DFT results

zinc-blende InP, +2% uniaxial strain parallel to [111]; DFT (LDA); lowest optical phonon frequency at Γ (imaginary shown as negative) 297.6 cm^-1